Simulation summary

ωB97M-V//ωB97X-D3(BJ) gives gaseous TeCl(OtBu) (name: (tert-butoxo)chlorotellurium) a cation relaxation energy (E_relaxed − E_neutral geometry) of -0.16 eV and an anion relaxation energy (E_relaxed − E_neutral geometry) of -1.47 eV.